r2SCAN gives Sn on In's site near the interface of amorphous HfO2 on amorphous In2O3 (6.6 Å into the amorphous In2O3 from interface 1) (remark: one site in one model; shallow levels aren't counted) a stable charge across the gap of amorphous In2O3 of 1 e.